Simulation summary

| Formula | Symmetry | Case | Method | Result |
|---|---|---|---|---|
| Al5 P4 Sb1 | I-4 | - | PET-OMat-S (machine-learned potential) | lowest optical phonon frequency at Γ (imaginary shown as negative) 116.4 1/cm; orientation-averaged phonon thermal conductivity at 300 K 23.98 W/mK; lattice thermal conductivity perpendicular to the c axis at 300 K 24.46 W/mK; c-axis phonon thermal conductivity κ_ph at T = 300 K 23.01 W/mK; mean κ_lat of the monoisotopic crystal at T = 300 K 24.19 W/mK |
| As1 Bi1 Ca1 O6 Sr1 | R3 | - | DFT-PBEsol | calculated bandgap 2.17 eV |
| tin(II) bromide | C2/m | -1.5% axial strain in the [100] direction | rVV10 | strain-induced change in total energy 0.232 meV per atom; stress along the uniaxial loading direction (positive for tension) -0.163 GPa |
| PdNiCuIn | P-1 | - | DFT-HSE06 | volume per atom 14.3 A^3/atom |